Computed values

Crystal & Symmetry & Case & experiment & Theory & Remark & Result \\
\hline
CdOZr$_{2}$ & No. 194 & (10$\bar{1}$0) facet & - & r²SCAN & - & surface energy 1.20 J/m^2 \\
BiSbSc$_{2}$ & No. 123 & - & - & r²SCAN & - & magnetic moment 0.00 μ_B/atom \\
BaRh2Sb2 & P4/nmm & - & - & r2SCAN+rVV10 & - & volume 22.9 A^3/atom \\
Ga2Ge2AsTe & P-3m1 & - & - & r2SCAN+rVV10 & - & volume 25.2 A^3/atom \\
Cu$_{2}$KLaS$_{6}$Sb$_{2}$ & No. 31 & - & - & r²SCAN & - & rigidity modulus 16 GPa; E 42 GPa \\
Ga$_{2}$N$_{2}$NaZr$_{4}$ & No. 156 & (0001) facet & - & r2SCAN+rVV10 & - & surface energy 0.41 J/m^2 \\
In$_{3}$SbSe$_{3}$ & No. 156 & - & - & r2SCAN+rVV10 & - & E$_{f}$ -0.55 eV atom⁻¹ \\
Pt$_{3}$Ru$_{4}$ & No. 139 & (001) facet & - & r²SCAN & on (001), nearest to Pt & r2SCAN H$_{2}$S* dissociation barrier 0.18 eV; r2SCAN dissociative adsorption energy of H$_{2}$S (adjacent fragments) -1.32 eV; transition-state energy E$_{TS}$ for dissociative adsorption of H$_{2}$S (r²SCAN) -0.44 eV \\
α-aluminum(III) oxide & No. 167 & - & density = 4 g/cm³ (hexagonal), cohesive energy = 731 kcal/mol (corundum) & r²SCAN & - & ρ$_{calc}$ 3.99 g/cm³; E$_{coh}$ 6.45 eV atom⁻¹ \\
Al$_{5}$Cr$_{2}$O$_{18}$V$_{5}$ & No. 147 & - & - & HSE06 & - & theoretical smallest direct band-gap energy E$_{g}$,dir 2.68 eV; ρ$_{calc}$ 4.63 g/cm³; energy relative to the most stable decomposition products 24 meV atom⁻¹ \\
CuO$_{6}$Sr$_{3}$ & No. 14 & - & - & r2SCAN+U & - & rigidity modulus 37 GPa; E 97 GPa \\
PdPtSi$_{2}$ & No. 26 & (110) facet & - & the study of adsorption in the RPA (on RPBE's orbitals and structures) & - & RPA energy of CO bound to a single surface atom minus that at its lowest-energy other site -0.13 eV \\
BiFe(BO3)2 & R-3 & - & - & r2SCAN+U & - & volume 10.8 A^3/atom \\
Cd2TaF6 & P-1 & - & - & r2SCAN+rVV10 & - & rigidity modulus 8 GPa; E 22 GPa \\
BiK$_{2}$Te$_{4}$Y & No. 10 & - & - & r2SCAN+rVV10 & - & bulk modulus B$_{0}$ 31 GPa \\
SnSe$_{2}$ (stannic selenide) & No. 33 & - & - & r²SCAN & - & rigidity modulus 9 GPa; E 23 GPa \\